Simulation summary

GGA-PBEsol gives the (11-20) surface of ordered AlP0.5As0.5 (R3m) (9.9 Å film) an ionization energy of 5.50 eV.

PBE+D3(BJ) predicts that a two-dimensional structure of LaZrBr2 (R3m) (1 layer) has a mean distance to the nearest neighbour of 2.917 Å, a height between the outermost atoms of 6.701 Å and a lattice constant a of 3.698 Å.

PET-OMAD-S (machine-learned potential) gives PtPdGeSi (Pmc21) (remark: without LO-TO splitting) a highest zone-center phonon of 353 cm⁻¹.

GGA-PBE gives a neutral vacancy on the Ti sublattice (site 2 of 2) in hexagonal barium titanate (30-atom cell) (remark: doubtful) a net spin moment of the cell of 3.999 μB and a largest spin moment on one atom of 0.313 μB.

GGA-PBE predicts that WTeMo2O12 (I4mm) has a density of 5.137 g/cm³, a mean distance to the nearest neighbour of 1.864 Å, a lattice constant a of 7.606 Å, a lattice constant c of 7.769 Å, a mean distance from W to its 5 nearest neighbours of 1.914 Å and a mean distance from Te to its 5 nearest neighbours of 1.920 Å.

PBE+D3(BJ) predicts that a sheet of ZrSn2PtSe8 (P2/m) (1 layer) has an ionization energy of 5.68 eV.

MACE-MPA-0 (machine-learned potential) gives SnGe3 (R3m) a volume of 26.2 Å³ per atom.

GGA-PBEsol gives Ti2Cr6CN3 (C2) an energy of mixing from Ti8CN3 and Cr8CN3 in the C222 structure of 1.196 meV/atom.

GGA-PBEsol predicts that an Al atom occupying a C lattice site in MoCSi (I4mm) (1 in 9) has a density of states within about 0.4 eV of the Fermi level of 0.502 states/eV per atom.

DFT-LDA gives a two-dimensional structure of PbPTe3 (R-3) (1 layer) a computed band gap of 1.05 eV.

r2SCAN meta-GGA predicts that a neutral vacancy on the N sublattice (site 1 of 3) in ordered Hf0.6Zr0.4N (C2/m) (30-atom cell, from the pure elements) (remark: doubtful) has a formation energy of 3.63 eV.

GGA-PBE gives Sb substituting for Si in beta-Si3N4 (P63/m) (1 in 12) (remark: doubtful) a net spin moment of the cell of 0.333 μB and a largest spin moment on one atom of 0.091 μB.